Simulation summary

| crystal | functional | remark | substitution energy (Rh taken from solid Rh, Nb returned to solid Nb) [eV] | segregation energy (from the like site 4.1 Å deep, negative if this site is favored) [eV] |
|---|---|---|---|---|
| single Rh-for-Nb substitution 3.3 Å under the terminating Si plane of NbSi₂(101̄2) | RPBE on rescaled rev-vdW-DF2 geometries | the same calculation in rev-vdW-DF2 missed its lab check on pure metals | 0.47 | -0.34 |